ωB97M-V//ωB97X-D3(BJ) gives the gas-phase reaction TiCl3(NC4H8)⁻ → TiCl2(NC4H8) + Cl⁻ (ligand: pyrrolidino) (remark: not checked against measurements) an energy of dissociation at 0 K of 2.69 eV. ωB97M-V//ωB97X-D3(BJ) predicts that Cl atom loss from the rearranged gas-phase CoCl2(OH)⁺ ion to give CoCl(OH)⁺ (remark: not checked against measurements; unsure, as CCSD(T) disagrees) has an energy of dissociation at 0 K of 1.66 eV. ωB97M-V//ωB97X-D3(BJ) predicts that the gas-phase dissociation WOF4(OMe2)⁺ (in loosely held pieces) → WF4(OMe2)⁺ + O (remark: not checked against measurements) has an energy of dissociation at 0 K of 4.00 eV. ωB97M-V//ωB97X-D3(BJ) predicts that the unimolecular decomposition SOCl2⁻ → O + SCl2⁻ in vacuum (remark: not checked against measurements) has an energy of dissociation at 0 K of 4.80 eV. ωB97M-V//ωB97X-D3(BJ) gives the gas-phase dissociation La(iPrCp)⁺ (rearranged) → La + iPrCp⁺ (rearranged) (remark: not checked against measurements; an atom's spin-orbit lowering may be too small) an energy of dissociation at 0 K of 6.52 eV. ωB97M-V//ωB97X-D3(BJ) predicts that the gas-phase dissociation ZnEt(tBu)⁺ → ZnEt⁺ + tBu (remark: not checked against measurements) has an energy of dissociation at 0 K of 1.86 eV. ωB97M-V//ωB97X-D3(BJ) predicts that the gas-phase dissociation CHF2CH2⁻ (in loosely held pieces) → CHF2CH + H⁻ (parent molecule: 2,2-difluoroethyl radical) (remark: not checked against measurements) has an energy of dissociation at 0 K of 5.86 eV. ωB97M-V//ωB97X-D3(BJ) predicts that the SiFClBr⁺ + I dissociation pathway of isolated SiFClBrI⁺ (remark: not checked against measurements) has an energy of dissociation at 0 K of 1.13 eV. ωB97M-V//ωB97X-D3(BJ) predicts that the gas-phase dissociation AlCl(PH3)⁻ → Al(PH3) + Cl⁻ (remark: not checked against measurements) has an energy of dissociation at 0 K of 1.59 eV. ωB97M-V//ωB97X-D3(BJ) predicts that the gas-phase dissociation WO2(OMe)2⁻ → WO(OMe)2⁻ + O (remark: not checked against measurements) has an energy of dissociation at 0 K of 7.22 eV. ωB97M-V//ωB97X-D3(BJ) predicts that the gas-phase dissociation ZnFI⁻ → ZnI⁻ + F (remark: not checked against measurements) has an energy of dissociation at 0 K of 3.91 eV. ωB97M-V//ωB97X-D3(BJ) gives the fragmentation pathway [PdOCl]⁺ → PdO + [Cl]⁺ (gas phase) (remark: not checked against measurements; spin-contaminated) an energy of dissociation at 0 K of 5.23 eV. ωB97M-V//ωB97X-D3(BJ) predicts that the gas-phase dissociation SiCl3(NMe2)⁻ → SiCl2(NMe2)⁻ + Cl (remark: not checked against measurements) has an energy of dissociation at 0 K of 2.60 eV. ωB97M-V//ωB97X-D3(BJ) predicts that AsF⁻ → F⁻ + As (gas phase) (remark: not checked against measurements) has an energy of dissociation at 0 K of 1.92 eV. ωB97M-V//ωB97X-D3(BJ) predicts that the gas-phase dissociation NiCl2(cod)⁻ → NiCl(cod)⁻ (rearranged) + Cl (cod: 1,5-cyclooctadiene) (remark: not checked against measurements; the double hybrid and the other functionals disagree) has an energy of dissociation at 0 K of 4.39 eV. ωB97M-V//ωB97X-D3(BJ) predicts that the gas-phase dissociation ZnMe(nPr)⁺ → ZnMe + nPr⁺ (rearranged) (remark: not checked against measurements) has an energy of dissociation at 0 K of 1.61 eV. ωB97M-V//ωB97X-D3(BJ) predicts that the gas-phase dissociation GeMe3(SiH3)⁺ → GeMe3⁺ + SiH3 (remark: not checked against measurements) has an energy of dissociation at 0 K of 0.87 eV. ωB97M-V//ωB97X-D3(BJ) predicts that the gas-phase dissociation TiMe3⁺ → TiMe2 + CH3⁺ (remark: not checked against measurements) has an energy of dissociation at 0 K of 5.47 eV. ωB97M-V//ωB97X-D3(BJ) gives the MoFCl⁺ + F dissociation pathway of isolated MoF2Cl⁺ (remark: not checked against measurements) an energy of dissociation at 0 K of 4.80 eV. ωB97M-V//ωB97X-D3(BJ) gives AsH3⁺ formation by elimination of neutral SiCl2 from gas-phase SiCl2(AsH3)⁺ (remark: not checked against measurements) an energy of dissociation at 0 K of 1.86 eV. ωB97M-V//ωB97X-D3(BJ) predicts that the gas-phase dissociation AlMe3(thf)⁺ → AlMe2(thf)⁺ + CH3 (thf: tetrahydrofuran) (remark: not checked against measurements) has an energy of dissociation at 0 K of 0.46 eV. ωB97M-V//ωB97X-D3(BJ) predicts that the gas-phase dissociation Si(nPr)Cl3⁺ → SiCl3 + nPr⁺ (rearranged) (remark: not checked against measurements) has an energy of dissociation at 0 K of 1.00 eV. ωB97M-V//ωB97X-D3(BJ) predicts that the gas-phase reaction Ni(O)H⁻ → NiO + H⁻ (remark: not checked against measurements) has an energy of dissociation at 0 K of 4.08 eV. ωB97M-V//ωB97X-D3(BJ) predicts that the gas-phase dissociation Ta(NtBu)(OH)⁺ → Ta(NtBu)⁺ + OH (remark: not checked against measurements; a ground state's spin is unsure; spin-contaminated) has an energy of dissociation at 0 K of 5.30 eV. ωB97M-V//ωB97X-D3(BJ) predicts that the gas-phase dissociation Ge(SiMe3)Cl3⁻ → Ge(SiMe3)Cl2⁻ + Cl (remark: not checked against measurements) has an energy of dissociation at 0 K of 2.47 eV. ωB97M-V//ωB97X-D3(BJ) gives the gas-phase dissociation InHMeCl⁺ → InHMe + Cl⁺ (remark: not checked against measurements) an energy of dissociation at 0 K of 7.97 eV. ωB97M-V//ωB97X-D3(BJ) gives the gas-phase dissociation BEt2Cl⁻ → BEtCl + C2H5⁻ (remark: not checked against measurements; the ion is at best metastable) an energy of dissociation at 0 K of 4.22 eV. ωB97M-V//ωB97X-D3(BJ) gives the gas-phase dissociation MoO2Me⁺ → MoO2 + CH3⁺ (remark: not checked against measurements) an energy of dissociation at 0 K of 4.09 eV. ωB97M-V//ωB97X-D3(BJ) gives the fragmentation pathway [InHFCl]⁺ → InHF + [Cl]⁺ (gas phase) (remark: not checked against measurements) an energy of dissociation at 0 K of 5.95 eV. ωB97M-V//ωB97X-D3(BJ) predicts that the gas-phase dissociation Mo(EtCp)(CO)2⁺ (rearranged) → Mo(CO)2 + EtCp⁺ (remark: not checked against measurements; a ground state's spin is unsure) has an energy of dissociation at 0 K of 5.85 eV. ωB97M-V//ωB97X-D3(BJ) gives the gas-phase dissociation BH3(OH2)⁺ → BH2(OH2)⁺ + H (remark: not checked against measurements) an energy of dissociation at 0 K of 0.49 eV. ωB97M-V//ωB97X-D3(BJ) gives the gas-phase dissociation CClI⁻ → CCl⁻ + I (remark: not checked against measurements) an energy of dissociation at 0 K of 2.59 eV.